Within r2SCAN on HSE06 geometries, a Ca–Cl defect pair (Ca_{Zr}–Cl_{O}) in monoclinic zirconia (charge -2, spin 1/2, on the O site with 3 Zr at a mean 2.09 Å, about C1 symmetry, nucleus: Zr with 7 O at 2.06 to 2.29 Å, 5.56 Å from the atom with the most spin) (remark: hardly checked against measurements for such a metal; the orbital term is left out, and may be large; the isotropic part lacks core polarization; in a test radical the isotropic part was over 25% off the all-electron value) is found to have a b(⁹¹Zr) (axial hf coupling, A∥ = a + 2b) of 0.37 MHz.
La on Zr's site next to Si on Hf's site in HfZrO4 (Pc) (polar orthorhombic phase, Hf and Zr in alternate (001) planes, charge 0, spin 1/2, about C1 symmetry, nucleus: Zr with 7 O at 2.03 to 2.41 Å, 2.05 Å from the atom with the most spin) was studied in HSE06 (remark: a lower, rearranged state exists; the isotropic part lacks core polarization), where its b(⁹¹Zr) (axial hf coupling, A∥ = a + 2b) equals -0.61 MHz.